Relaxed structures from a DFT study of Ca on Al's site in GaAl3P4 (P-43m)

They can include metastable forms and reference structures, such as a clean host or a free molecule. Learned potentials proposed many of the starting structures, and made any amorphous part.

A periodic cell (Al17CaGa6P24, net moment 1 μB), relaxed in DD-RSH-CAM:
48
Lattice="-5.4726 -5.4726 5.4726 -5.4726 5.4726 5.4726 -5.4726 0 -10.9453" pbc="T T T"
P -6.949 1.249 -6.76
Al -8.122 -2.686 -5.551
Al -8.23 2.696 -5.482
Ga -5.513 -0.021 -5.436
P -9.224 -4.481 -4.468
P -9.585 1.369 -4.094
P -6.862 -1.387 -4.045
Ca -10.743 -2.858 -2.888
Al -10.93 2.74 -2.757
Al -5.481 -2.731 -2.701
Al -2.756 -0.008 -2.743
Al -8.184 0.058 -2.701
P -6.862 -4.092 -1.358
P -4.116 -1.361 -1.36
P -12.288 1.359 -1.413
P -6.812 1.425 -1.371
P -9.594 4.099 -1.362
P -9.426 -1.227 -1.229
Al -8.184 -2.705 0.048
Ga -10.924 0.035 0.026
Ga -5.486 0.01 0.006
Al -8.216 2.742 0.001
P -12.284 -1.42 1.331
P -9.57 -4.108 1.362
P -6.828 -1.359 1.417
P -1.396 -1.381 1.387
P -9.583 1.418 1.404
P -4.097 1.368 1.361
P -6.856 4.115 1.359
Al -10.913 -2.734 2.722
Al -8.211 0.027 2.734
Al -5.487 2.73 2.683
Al -5.488 -2.741 2.756
Al -13.591 -0.106 2.784
Al -2.784 -0.023 2.763
P -4.09 4.057 4.04
P -6.88 -4.098 4.091
P -4.145 -1.392 4.122
P -9.589 -1.345 4.065
P -6.857 1.423 4.071
Al -8.252 -2.704 5.445
Ga -5.516 0.046 5.449
Ga -5.554 5.37 5.37
Ga -10.951 0.003 5.469
Al -8.229 2.742 5.472
P -6.967 -1.262 6.724
P -9.609 1.4 6.843
Al -8.237 0.024 8.171

A periodic cell (Al17CaGa6P24, charge -1), relaxed in DD-RSH-CAM:
48
Lattice="-5.4726 -5.4726 5.4726 -5.4726 5.4726 5.4726 -5.4726 0 -10.9453" pbc="T T T"
P -7.009 1.18 -6.687
Al -8.177 -2.775 -5.486
Al -8.247 2.694 -5.457
Ga -5.496 -0.062 -5.429
P -9.419 -4.284 -4.252
P -4.087 1.348 -4.109
P -9.599 1.368 -4.07
P -6.858 -1.414 -4.045
Ca -10.951 -2.705 -2.73
Al -5.485 -2.736 -2.683
Al -8.165 0.049 -2.708
Al -2.737 -0.012 -2.737
Al -10.95 2.735 -2.734
P -6.865 -4.112 -1.36
P -4.103 -1.366 -1.356
P -12.298 1.365 -1.398
P -6.794 1.422 -1.373
P -9.573 4.096 -1.375
P -9.384 -1.19 -1.189
Al -8.172 -2.714 0.048
Ga -10.927 0.045 0.04
Ga -5.474 0.005 0.008
Al -8.21 2.741 -0.008
P -12.292 -1.417 1.34
P -6.825 -1.355 1.421
P -1.375 -1.375 1.374
P -9.578 1.429 1.413
P -4.084 1.36 1.363
P -6.843 4.106 1.355
Al -10.917 -2.734 2.697
Al -13.642 -0.055 2.709
Al -8.211 0.029 2.736
Al -5.461 2.739 2.685
Al -5.504 -2.738 2.772
Al -2.781 -0.059 2.763
P -4.086 4.06 4.047
P -6.863 -4.123 4.11
P -9.596 -1.357 4.052
P -4.133 -1.42 4.13
P -6.842 1.428 4.057
Al -8.249 -2.714 5.427
Ga -5.49 0.046 5.43
Ga -5.45 5.415 5.428
Ga -10.946 0.005 5.462
Al -8.208 2.741 5.479
P -7.032 -1.19 6.658
P -9.623 1.42 6.842
Al -8.253 0.048 8.177

A periodic cell (Al17CaGa6P24, net moment 1 μB), relaxed in DD-RSH-CAM with forces of up to 0.11 eV/Å left:
48
Lattice="-5.4726 -5.4726 5.4726 -5.4726 5.4726 5.4726 -5.4726 0 -10.9453" pbc="T T T"
P -6.973 1.231 -6.758
Al -8.219 -2.792 -5.505
Ga -5.531 -0.058 -5.465
Al -8.259 2.677 -5.487
P -9.491 -4.235 -4.218
P -6.871 -1.442 -4.077
P -4.111 1.32 -4.12
P -9.626 1.353 -4.097
Al -8.119 0.094 -2.8
Al -5.5 -2.74 -2.685
Al -2.739 -0.023 -2.741
Al -10.96 2.734 -2.749
Ca -10.802 -2.57 -2.575
P -4.106 -1.383 -1.37
P -12.325 1.358 -1.426
P -6.8 1.416 -1.367
P -9.595 4.098 -1.387
P -9.202 -1.005 -1.005
Ga -5.456 0 -0.004
Al -8.23 2.749 -0.024
Al -8.127 -2.803 0.089
Ga -11.025 0.084 0.077
P -12.318 -1.44 1.342
P -6.86 4.097 1.341
P -6.827 -1.341 1.408
P -9.579 1.421 1.406
P -4.095 1.358 1.36
Al -10.911 -2.739 2.694
Al -13.684 -0.054 2.683
Al -2.775 -0.05 2.741
Al -8.224 0.016 2.746
Al -5.474 2.736 2.683
Al -5.504 -2.757 2.762
P -6.871 -4.127 4.1
P -9.595 -1.376 4.062
P -4.141 -1.413 4.107
P -12.348 1.33 4.086
P -6.851 1.414 4.051
P -4.101 4.059 4.05
Al -8.235 -2.734 5.442
Ga -5.524 0.008 5.423
Ga -5.473 5.421 5.43
Ga -10.949 -0.013 5.459
Al -8.212 2.728 5.472
P -6.976 -1.274 6.718
P -9.626 1.404 6.828
P -6.857 4.089 6.836
Al -8.263 0.011 8.151
